## W₂ZrS₅Se (Cm, No. 8), +1.5% biaxial strain parallel to (001)
rev-vdW-DF2 results
volume per atom: 20.6 Å3/atom

## ordered TiPtGe₀.₅Sn₀.₅ (R3m, No. 160)
r²SCAN results
volume per atom: 18.7 Å3/atom

## NiPtGe₂ (Pmc2₁, No. 26)
HSE results
volume per atom: 14.7 Å3/atom

## GaCdAsS (R3m, No. 160)
GGA-PBEsol results
volume per atom: 23.6 Å3/atom

## Ni₄CdSc (F4̄3m, No. 216)
MACE-MPA-0 (machine-learned potential) results
volume per atom: 13.6 Å3/atom

## β-silver cadmium iodide (I4̄2m, No. 121), -2.4% biaxial strain parallel to (100)
OFR2 results
volume per atom: 35.7 Å3/atom

## NbAg₃Se₄ (P4̄3m, No. 215)
AM05 results
volume per atom: 28.7 Å3/atom

## ordered Zr₀.₅Ti₀.₅Al (P4/mmm, No. 123)
r²SCAN results
volume per atom: 17.7 Å3/atom

## In5SnSb3Te (P1), -1.2% uniaxial strain along [010]
r²SCAN results
volume per atom: 35.6 Å3/atom

## PtHfGe (Pnma, No. 62)
r²SCAN results
volume per atom: 16.8 Å3/atom

## Zn₅HgS₆ (P3m1, No. 156)
WC results
volume per atom: 20.2 Å3/atom

## Pd3Ag2Sn (P2/m)
LDA results
volume per atom: 15.7 Å3/atom

## Cu2MnSiSe4 (I-42m), -0.8% biaxial strain in the (001) plane
r²SCAN results
volume per atom: 21.5 Å3/atom

## Pd₂HfMg (Fm3̄m, No. 225)
HSE results
volume per atom: 17.1 Å3/atom

## ordered In₀.₅Ga₀.₅Te₀.₂₅Se₀.₅S₀.₂₅ (Cm, No. 8)
HSE06+D3(BJ) results
volume per atom: 26.5 Å3/atom

## LuNbO₄ (lutetium niobate) (P2/c, No. 13)
PET-OMAD-S (machine-learned potential) results
volume per atom: 12.1 Å3/atom